First-principles data

ZrHfO$_{4}$ (Pc, no. 7), interstitial hydrogen ($\mathrm{H_{i}}$), total magnetic moment 1 μB for q = 0 and 0 μB for q = -1 by DD-r2SCAN (remark: one charge is never the lowest (negative U); a lower electronic state was found; such barriers missed their lab check, and real ones can be far lower) → non-radiative electron-capture barrier by Marcus theory, starting from charge state 0 0.02 eV
wurtzite CoO(0001) with 5.7 bridging OH per nm² (a model of native cobalt oxide), tricarbonyl(trimethylenemethane)ruthenium adsorbed, A = 1.40 nm² per cell by r2SCAN+rVV10 (remark: not checked against measurements) → non-dissociative adsorption energy (negative if bound) -0.68 eV
noncrystalline SiO$_{2}$ with a surface Si-CH$_{3}$ concentration of 4.1 per nm², reaction aniline → NHPh* + H* (by N-H scission, opening one of the surface's Si-O bonds), A = 1.45 nm², P = 10 Pa by transition-state theory on r2SCAN+rVV10 (remark: this method missed its lab check on sticking probabilities; may include the release of crowding strain; one patch of a glass that a learned potential made; the product can fall back, so it assumes a further step that takes 1 s; the saddle covers only part of the step; the slab may have a lower form) → log10 of the net turnover frequency in s⁻¹ at 150 °C, neglecting competing reactions -9.1, log10 of the net turnover frequency in s⁻¹ at 250 °C, neglecting competing reactions -10.0, log10 of the net turnover frequency in s⁻¹ at 350 °C, neglecting competing reactions -10.6, log10 of the net turnover frequency in s⁻¹ at 450 °C, neglecting competing reactions -11.0
H$_{2}$S on 1 ML H-capped 4H-SiC(000$\bar{1}$) (one H atop each top C), molecular adsorbate, areal density 1.02 nm⁻² by CCSD(T)-corrected RPA+rSE//r2SCAN+rVV10 (remark: not checked against measurements) → ΔE$_{ads}$ (negative means binding) -0.14 eV
Ni/W$_{2}$N(001) (single adatom, clean surface, tetragonal β-Mo$_{2}$N structure type) by rev-vdW-DF2 (remark: the same calculation in r2SCAN+rVV10 missed its lab check on barriers; the adatom is metastable, as it's lower once it enters or rearranges the surface; the surface is metastable, as it has a lower form) → lowest hopping diffusion barrier 1.063 eV, ΔE$_{hop}$, second easiest direction 1.108 eV
Sc + Ga system (two neutral atoms in free space), lowest-energy state found, zero impact parameter, as a function of c.m. collision energy by scalar-relativistic MP2 (remark: not checked against measurements) → distance of closest approach r$_{0}$ at E = 1000 eV 0.523 angstrom, distance of closest approach r$_{0}$ at E = 3000 eV 0.3586 angstrom
a-InGaZnO (In:Ga:Zn = 2:1:3), In atom (bonded to 5 O; 2.65 Å from the defect) at interstitial H (charge +1; as a hydroxyl; nearest metals Zn at 2.5 Å, In at 2.7 Å, In at 2.7 Å, In at 2.7 Å and Zn at 2.9 Å) by LAK on r2SCAN geometries (remark: such values missed their lab check, which had only other elements; a learned potential made the glass; includes a lasting rearrangement of the glass) → ¹¹⁵In quadrupolar coupling constant C_Q 133 MHz
reaction Ir(MeCp)(cod)* → Ir(MeCp)* + cod* on Ir(111), cod: 1,5-cyclooctadiene by r2SCAN+rVV10//rev-vdW-DF2 (remark: this method puts whole depositions too far uphill) → ΔE of reaction with adsorbates at infinite separation -2.48 eV
aqueous-phase [Sn(H$_{2}$PO$_{4}$)(H$_{2}$O)$_{4}$]+, roughly square pyramidal, singlet, ligand bound by 1 phosphoryl O, protonated at phosphoryl O ×2; ligand, in any protonation state: phosphate by ωB97M-V/SMD//B3LYP-D4 with no outer waters → E(HOMO) -9.986 eV, LUMO energy level (E$_{LUMO}$, potentially a diffuse state) 0.594 eV, Gibbs energy of solvation in a continuum solvent -331.0 kJ mol⁻¹, magnitude of the dipole moment with the center of mass as origin 6.17 D
amorphous Al$_{2}$O$_{3}$ surface at a coverage of 7.2 OH per nm², C atom (bonded to H and 2 N; one of 2 alike) of intact adsorbed 1,2,4-triazole, surface coverage 0.90 nm⁻² by r2SCAN ΔSCF on r2SCAN+rVV10 geometries (remark: not checked against measurements; one small patch, and a learned potential made the glass; the surface is metastable, as it has a lower form; less sure, as electrons probably drifted into a level that the hole pulls down) → core-level C 1s binding-energy shift (relative to C bonded to H and 2 N in gaseous triazole, 1.32 and 1.36 Å from its heavy neighbours) -0.02 eV, final-state (screening) part of the C 1s shift (relative to C bonded to H and 2 N in gaseous triazole, 1.32 and 1.36 Å from its heavy neighbours) -1.06 eV
native copper oxide modeled as Cu$_{2}$O(100) with 5.6 bridging OH nm⁻², reaction O-[C3H9Si]* + MoCl5 → O-MoCl4* + [C3H9Si]Cl at a full inhibitor layer of (dimethylamino)trimethylsilane (bound by SiMe3(NMe2) + H* → SiC3H9* + C2H7N; 2.8 per nm²), less one molecule per cell,, A = 1.43 nm² per cell by optB88-vdW//r2SCAN+rVV10 (remark: not checked against measurements; other bonds change too) → reaction energy from the separated reactants to the adsorbed products -1.29 eV, ΔE$_{r}$ for non-interacting reactants going to non-interacting products -0.60 eV
fourth intermediate in the aqueous cleavage of the Si-N bond of Si(OH)3-N(SiH3)2 (a cluster model of silicon nitride) by HF with H3PO4, 3 further explicit waters, etchant at 1 mol/L, its parts already together, associative path; at this point: adduct by B3LYP-D4/C-PCM → Si–N distance to the leaving group 2.055 angstrom, Si–F distance to the incoming group 1.684 angstrom, angle subtended at the central atom by the added group and the leaving group 176 deg
•Ga≡N3 defect near the interface of Si$_{3}$N$_{4}$ on polar-face GaN, 0.6 Å into the GaN from interface 1, the Ga face, (0001), of GaN against Si3N4, total charge 0, reaction: Ga• + H2 → Ga-H + H by r2SCAN + transition-state theory with a kT/h prefactor (remark: one path at one site in one model; a route with other bond changes is lower; the released atom ends up bonded, not free; an end point may not be fully relaxed; not checked against measurements) → zero-point-corrected log10 of the reverse reaction rate in s⁻¹ at 125 °C 10.5, zero-point-corrected log10 of the reverse reaction rate in s⁻¹ at 400 °C 11.7
La/Ta-codoped HfO$_{2}$ in the antipolar Pbca phase, 6.25 cation% La and 6.25 cation% Ta, fully relaxed, single Hf$_{28}$La$_{2}$Ta$_{2}$O$_{64}$ SQS by r2SCAN+rVV10 (remark: not checked against measurements) → energy relative to the polar orthorhombic Pca2_1 phase -19.0 meV per formula unit
amorphous HfO2 between Ti3AlC(001) electrodes, O atom (bonded to 1 Al at 1.85 Å and 3 Hf at 2.04 to 2.76 Å; 1.8 Å into the amorphous HfO2 from the electrode's outer plane) in a stack by r2SCAN ΔSCF (remark: atoms' shifts narrowly missed their lab check; one small model of the interface; the stack's own moments are left out; the oxide's binding energies are probably too high) → XPS binding energy of O 1s with respect to the Fermi level, calibrated to a single experimental line 530.83 eV
hexagonal BN, nitrogen-site fluorine (FN) by r2SCAN+rVV10 with HSE06 band edges (remark: an unsure finite-size correction) → zero-phonon transition energy for electron capture by the q = +2 defect 3.59 eV, d$_{FC}$ (electron capture, initial charge state +2) 1.62 eV, average phonon energy for electron capture in charge state +2 25 meV, S (Huang–Rhys, lower bound) for e⁻ capture at q = +2 65.4, classical barrier for nonradiative electron capture in the +2 charge state 0.60 eV, PL FWHM (300 K, electron capture, initial charge +2) 0.71 eV
gaseous Ru(C2H4)⁻, doublet, anion of: (ethylene)ruthenium by PBE0-D3(BJ)//ωB97X-D3(BJ) → E$_{el}$(quartet) − E$_{el}$(doublet) 0.09 eV
elementary step TiF* + H* → Ti* + HF* on Al$_{3}$Ti(110) with Al termination by rev-vdW-DF2 → breaking Ti-F bond distance at the TS 3.84 angstrom, F-H bond length in the transition state (forming bond) 0.95 angstrom, magnitude of the imaginary vibrational wavenumber at the saddle point, slab kept rigid 36 cm⁻¹, q$_{Bader}$(ads) at the TS 0.52 e, ΔZPE‡ (forward) 0.05 eV
N_O in a-InGaZnO$_{4}$, O position, pre-defect bond distances (Å): 1.85 (Ga), 2.05 (Zn), 2.16 (In), 2.55 (In) by HSE06 (remark: a learned potential made the glass; not checked against measurements, and a related check on crystals missed; a single hole may be bound too weakly; one site in one model) → E$_{CBM}$ - E(+/0) 0.85 eV, E$_{CBM}$ - E(0/-) 0.81 eV, E(+/0) - E$_{VBM}$ 1.54 eV, E(0/-) - E$_{VBM}$ 1.57 eV
gas-phase dissociation TiF2(NMe2)⁺ → TiF2 + NMe2⁺ by ωB97M-V//ωB97X-D3(BJ) (remark: not checked against measurements; unsure, as CCSD(T) disagrees; a ground state's spin is unsure; the ion is taken intact, though it has a lower isomer) → E$_{diss}$ at 0 K 4.82 eV
clean NiAl(110) with adsorbed CH$_{3}$F, molecular adsorbate, areal density 1.08 nm⁻² by vdW-DF2 (remark: the same calculation in r2SCAN+rVV10 missed its lab check) → ΔE$_{ads}$ (negative means binding) -0.23 eV
polar o-ZrO$_{2}$ with 3.12% of the cations replaced by Ge, fully relaxed, single Zr$_{31}$GeO$_{64}$ SQS by LDA (remark: not checked against measurements) → direction-averaged optical permittivity 5.48
TiSi$_{2}$ (Cmcm, no. 63), slip on (010) with slip vector [10$\bar{1}$], slip between atomic layers separated by 1.58 Å, b > c > a by PBEsol on r2SCAN geometries (remark: not checked against measurements) → unstable stacking fault energy γ$_{usf}$ with relaxation only normal to the slip plane 1835 mJ/m²
Si(001)-(2×1):H surface (termination intact outside the sites involved), band of the Ge-H stretch of GeH2 bonded to two Si (the higher in wavenumber of 2 such; one mode per cell) at the reacting site before the step Cl* + H* → HCl(g) (with both atoms from the first of two neighbouring top atoms that aren't dimerised (SiH-Cl and GeH-H); each site atom also has an outer H), in-plane cell area of 2.4 nm² by PBEsol (remark: not checked against measurements; rough, from few k-points) → sum of the two in-plane components of the infrared intensity per cell 22 km/mol
monoclinic HfO$_{2}$ (P2$_{1}$/c, no. 14), complex of hafnium-site silicon and interstitial hydrogen ($\mathrm{Si_{Hf}}$–$\mathrm{H_{i}}$), global-minimum configuration found for each charge state by r2SCAN (remark: not checked against measurements) → relaxation volume at charge +1, Fermi level at the top of the valence band 3.8 Å^3, charge-state +1 relaxation volume, Fermi level pinned to the conduction band edge 4.7 Å^3, linear strain dependence of the formation energy under in-plane biaxial tension on (001), defect charge +1, Fermi level pinned at the valence band edge 85 meV/%, strain derivative of the defect formation energy under uniaxial tension along [100], charge state +1, Fermi level at the VBM 77 meV/%
the fifth intermediate in the aqueous cleavage of the Si-N bond of Si(NHSiH3)2F-NHSiH3 (a cluster model of silicon nitride) by HF with HCl, 3 further explicit waters, etchant at 1 mol/L, its parts already together, associative path; at this point: adduct by ωB97M-V/SMD//B3LYP-D4 → bond order (Wiberg) of the Si–N linkage to the departing fragment 0.46, IAO partial charge of the central Si 1.83 e, partial charge on the leaving nitrogen from intrinsic atomic orbital analysis -0.92 e, Wiberg bond order of the new Si–O bond 0.61
a-Si$_{3}$N$_{4}$ with 4.3 F/nm² and 4.3 NH/nm², reaction N-H* + RuO4 → N-RuO3(OH)*, A = 1.16 nm², P = 10 Pa by transition-state theory on optB88-vdW//r2SCAN+rVV10 (remark: r2SCAN+rVV10 missed its lab check on sticking probabilities; a lower path may exist; a structure isn't fully relaxed; its edge-sharing tetrahedra may be unusually reactive; one patch of a glass that a learned potential made; the product can fall back, so it assumes a further step that takes 1 s; the slab has a lower form; with estimated vibrations) → log10 of the net turnover frequency in s⁻¹ at 150 °C, neglecting competing reactions -20.7, log10 of the net turnover frequency in s⁻¹ at 250 °C, neglecting competing reactions -19.3, log10 of the net turnover frequency in s⁻¹ at 350 °C, neglecting competing reactions -18.3, log10 of the net turnover frequency in s⁻¹ at 450 °C, neglecting competing reactions -17.6
the gas-phase dissociation MgMeCl → MgCl + CH3 by ωB97M-V//ωB97X-D3(BJ) (remark: not checked against measurements) → D_0 2.83 eV
formation of the neutral complex [Co(C$_{4}$H$_{4}$O$_{6}$)(H$_{2}$O)$_{3}$] from [Co(H$_{2}$O)$_{6}$]²⁺ and C$_{4}$H$_{4}$O$_{6}$²⁻ with release of 3 H$_{2}$O in aqueous solution, ligand, in any protonation state: L-tartrate by LC-ωPBE-D3(BJ)/SMD//B3LYP-D4 with no outer waters (remark: the same calculation in ωB97M-V/SMD missed its lab check; the method's mean absolute error on like measurements is 8.8 log units) → log K for binding at 25 °C 11.2
Mo (Im$\bar{3}$m, no. 229), randomly located oxygen interstitial defects (O_i), c = 6.0/100 per lattice site by PBEsol (remark: not fully relaxed) → density of states at the Fermi level 0.65 states/(eV atom)
gas-phase reaction ZrEt(OMe)3 → ZrH(OMe)3 + C2H4 by ωB97M(2)//PBE0-D3(BJ) (remark: not checked against measurements) → enthalpy change of the reaction at 298 K 116.0 kJ mol⁻¹
substitutional Sn on the Cu site in amorphous Cu$_{50}$Ta$_{50}$, site-averaged by PBEsol on r2SCAN geometries (remark: not checked against measurements; a learned potential made the glass; only 1 site gave a value; sites were chosen for an easy hop of the host's atom) → vacancy binding energy, E$_{b}$, with a neighbouring Cu vacancy (positive if attractive) 0.04 eV, E$_{m}$ into a neighbouring V_Cu 0.97 eV